DFT results

W2Mo2STe7 (P3m1), neutral Te vacancy (site 6 of 7), 36-atom cell, from the pure elements by DFT (r2SCAN) (remark: doubtful: it includes the strain energy of another functional's geometry) -> formation energy 1.72 eV
As1 Nb8 P7 (Amm2, #38), neutral niobium self-interstitial (Nbᵢ), 32-atom supercell, elemental reference states by DFT (PBEsol) -> formation energy 6.09 eV
Al3 V1 Zr2 (R3̄m, #166), neutral aluminum monovacancy (v_Al), 24-atom supercell, elemental reference states by hybrid DFT (HSE06) (remark: doubtful: it includes the strain energy of another functional's geometry) -> formation energy 2.93 eV
Ga4 Mg1 O8 Zn1 (C2/m, #12), neutral oxygen self-interstitial (Oᵢ), 28-atom supercell, elemental reference states by hybrid DFT (HSE06) (remark: doubtful: it includes the strain energy of another functional's geometry) -> formation energy 2.72 eV